Computed values

Rb2NdYSe4 (No. 10) was studied in r2SCAN+rVV10 shifted to the HSE06 gap, where its index of refraction at 589 nm for light polarized perpendicular to the ab-plane equals 2.31, its refractive index at 589 nm for light polarized along b equals 2.47 and its refractive index along the a axis at 589 nm equals 2.47. CsPaBr4 (No. 12) was studied in r2SCAN+rVV10, where its effective hole mass along the crystallographic c axis equals 10 m_e. Within r2SCAN+rVV10, C30H10Eu4O26 (No. 2) is found to have a hole mass along the a-axis of 2.5 m_e and an effective mass of holes at an angle of 22° to [01−1] of 37 m_e. Ta2Rh3 (No. 43) was studied in r2SCAN, where its ε′(633 nm) equals 5.1 and its imaginary permittivity ε″ at 633 nm equals 30.